{"compound": "CaAg2GeS4(100) surface", "space_group": "I222, No. 23", "system": "16.9 Å film", "method": "r²SCAN", "surface energy [J/m2]": 0.31}